Compound  Space group  Functional  Computed band gap [eV]
cubic cobalt orthosilicate  Fd-3m  rSCAN  0.0